DFT results

bare cubic TaN(100), distorted, surface Ta atom (bonded to 5 N, and to O of the adsorbate; 0.1 Å below the adsorbate-free surface's top heavy atom; one of 4 alike) beside intact adsorbed RuO4, coverage 0.65 per nm²
functional: PBEsol ΔSCF on r²SCAN+rVV10 geometries
remark: its lab check passed, but had no case like this; the thin slab distorts; the surface is metastable, as it has a lower form; partly dissociated, with a bond stretched by over 18%; may be in another magnetic state; the slab is probably too thin, so it may be 0.4 eV off; a bond of the surface opens
ΔBE(Ta 4f7/2) vs. the substrate peak: 0.30 eV